DFT results

formula & case & method & average C–Hf bond length over 4 bonds to the defect C [Å] \\
\hline
monoclinic HfO$_2$ & C$_{O}$ defect, charge -2, at a 4-fold site of O, C1 symmetry & HSE06 at r²SCAN's lattice & 2.114 \\